Simulation summary

Q: What does r²SCAN give for the cerium manganese nitride Ce3Mn2N6 (space group I4/mmm)?
A: The crystal density is 7.49 g/cc, the E_compound − E_competing phases is -54 meV/atom, the cohesive energy of the solid is 5.61 eV per atom and the density of states at the Fermi level is 0.18 per eV per atom.